First-principles data

Formula  Space group  System  experiment  Functional  Remark  Result
cuprite Cu₂O  -  -  band gap = 2.17 eV (cuprite)  HSE06  -  calculated smallest valence-to-conduction band gap at the same k-point 2.047 eV
KHBr₂  I4/mcm, No. 140  -  -  PBEsol  -  ε_s 7.9
Hg5SSe3Te  Imm2  -  -  PET-OMat-S (machine-learned potential)  -  min. optical phonon freq. at Γ (imag. as negative) 16.26 cm⁻¹
CaTi2O4-type Al₂MgO₄  -  +1% uniaxial deformation along [001], cell otherwise fixed  -  MACE-MPA-0 (machine-learned potential)  -  energy difference ΔE with respect to the unstrained lattice 1.057 meV per atom; uniaxial stress (+ tensile, − compressive) 3.792 GPa
AuSr₂As  Fm3̄m, No. 225  -  -  PBEsol  -  volume per atom 26.4 A^3/atom
Sc2Se3  C2/m  -  -  GAM  doubtful  mean high-frequency relative permittivity 9.551; isotropically averaged refractive index n(λ → ∞) 3.090
Pt₂IrW₃  P4/mmm, No. 123  -  -  PET-OMat-S (machine-learned potential)  -  Hill-averaged shear modulus G_H 152.1 GPa; Hill-averaged Young's modulus 388.8 GPa; stiffness matrix element C11 575.9 GPa; stiffness matrix element C12 96.73 GPa; stiffness matrix element C13 200.6 GPa; stiffness matrix element C33 479.4 GPa
GaScSb₂Te₆  R3m, No. 160  -  -  rVV10  -  min. optical phonon freq. at Γ (imag. as negative) -33.69 cm⁻¹
Sn2TeS2  C2/m  -  -  r2SCAN+rVV10  -  bulk modulus B 35 GPa
famatinite-type Cu₃AsSe₄  -  +1.6% axial strain in the [001] direction  -  PBEsol  -  min. optical phonon freq. at Γ (imag. as negative) 63.24 cm⁻¹
AlZnNi  Pmmm, No. 47  -  -  SevenNet-0 (machine-learned potential)  doubtful: it relaxed to a cell whose proportions differ from the given one's by over 8%; without LO-TO splitting  maximum zone-center phonon frequency (no LO-TO splitting) 347 cm⁻¹
Li₂CsTeBr  I4mm, No. 107  -  -  r2SCAN0  -  calculated bandgap energy 4.47 eV
ZrNa₂Li₂S₃Se  P1, No. 1  -  -  r2SCAN  -  ρ_calc 2.288 g/cm3; nearest-neighbor distance averaged over all atoms 2.520 angstrom; cell parameter along the b axis 6.734 angstrom; length of lattice vector c 6.830 angstrom; mean first-shell distance at the Li site 3.292 angstrom
Ga₂InSb₃  I4̄m2, No. 119  at 1 GPa  -  HSE06  -  calculated bandgap energy 0.62 eV
Al₂SrP₂  P6₃/mmc, No. 194  -  -  LDA  -  formation energy from the elements -0.77 eV/atom
Al₄SiGe₃O₁₄  R3̄m, No. 166  -  -  r2SCAN+D3(BJ)  -  volume per atom 8.9 A^3/atom